DFT results

## GaAs(100)-(2×2), ending in As dimers with one H each, recoil ejection of H from the surface, 3.245 eV primary knock-on atom H in the topmost position, 1 H–As bond to the slab, directed along the normal toward vacuum, 1.28 nm² cell, 0 K, one simulation
r²SCAN molecular dynamics results
magnetization integrated over the atomic spheres of the H at 2.31 fs: 0.00 Bohr magnetons
magnetization integrated over the atomic spheres of the H at 5.51 fs: 0.25 Bohr magnetons
magnetization integrated over the atomic spheres of the H at 10.48 fs: 0.34 Bohr magnetons
magnetization integrated over the atomic spheres of the H at 17.6 fs: 0.37 Bohr magnetons